DFT (r2SCAN) run on Ti6MoCo (space group #139) finished: plasma frequency ωp = 2.99 eV, square root of the mean-square Fermi velocity = 2.32 ×10⁵ m/s, electrical resistivity times electron MFP = 14.0 ×10⁻¹⁶ Ω m², minimum plasma frequency = 2.19 eV, largest principal plasma frequency = 3.32 eV, resistivity scaling figure of merit ρλ for the best axis = 11.5 ×10⁻¹⁶ Ω m²
r²SCAN+rVV10 run on Rb2CaThSe4 (space group #10) finished: volume = 32.0 Å³ per atom
r²SCAN+U run on KCu2UBr8 (space group #2) finished: magnetization = 0.028 T, spin polarization at the Fermi level = 100 %
r²SCAN+rVV10 run on C12H16O7 (space group #2) finished: nearest-neighbour bond length d(C–H) = 1.09 Å, nearest-neighbour bond length d(C–O) = 1.21 Å
DFT (r2SCAN) run on YWN2 (space group Pnma) finished: average volume of yttrium atoms by Bader partitioning = 11.7 Å^3, average volume of tungsten atoms by Bader partitioning = 13.2 Å^3, average volume of nitrogen atoms by Bader partitioning = 11.5 Å^3
r²SCAN+rVV10 run on AgSn2GeAs4 (space group #121) finished: nearest-neighbour bond length d(Ge–As) = 2.47 Å, nearest-neighbour bond length d(Ag–As) = 2.59 Å, nearest-neighbour bond length d(Sn–As) = 2.67 Å
DFT (r2SCAN) run on LaGaC (space group C2/m) finished: average volume of lanthanum atoms by Bader partitioning = 22.6 Å^3, average volume of gallium atoms by Bader partitioning = 23.6 Å^3, average volume of carbon atoms by Bader partitioning = 15.3 Å^3
DFT (r2SCAN) run on Mg4Pd2PtAu (space group #166) finished: unscreened free-carrier plasma energy ħω_p = 7.43 eV, position of the lowest plasmon resonance = 14.52 eV, plasmonic quality factor −ε1/ε2 at 633 nm = 1.5, solar absorptance of an opaque sample = 21 %, daylight transmittance of a 10 nm film = 42 %, hyperbolic window width = 0.00 eV
r²SCAN+rVV10 run on C3H3O2Br (space group #36) finished: hole effective mass along the a axis = 3.0 m_e, hole mass parallel to the c-axis = 3.9 m_e, hole eff. mass (b direction) = 23 m_e
DFT (r2SCAN) run on Ca8MgPt2 (space group #12) finished: principal component of the electric field gradient at the magnesium site = -0.73 ×10²¹ V/m², magnesium electric field gradient (EFG) asymmetry parameter = 0.24, magnitude of CQ(Mg) = 3.53 MHz, highest NQR transition frequency for Mg = 1.05 MHz
DFT (r2SCAN) run on La4NiIn (space group C2/c) finished: nearest-neighbour bond length d(La–Ni) = 2.73 Å, nearest-neighbour bond length d(La–In) = 3.31 Å
DFT (r2SCAN) run on Cs3Mo2O7Br (space group #194) finished: magnitude of CQ(Br) = 10.1 MHz, highest NQR transition frequency for Br = 5.03 MHz